According to PBEsol, YB6 (space group No. 221) (+1% biaxial strain in the (110) plane) has an atomic volume of 9.8 Å³/atom.

At the PBEsol level, IrRuMoO6 (space group No. 156) (-2.4% biaxial strain in the (0001) plane) shows a density of states N(E) averaged over approximately EF ± 0.2 eV of 0.444 states/eV per atom, a spin polarization near the Fermi level of -18.77 %, a highest spin moment of any atom of 1.059 Bohr magnetons, an elastic strain energy of 16.45 meV per atom and a mean biaxial stress (tension positive) of -8.830 GPa.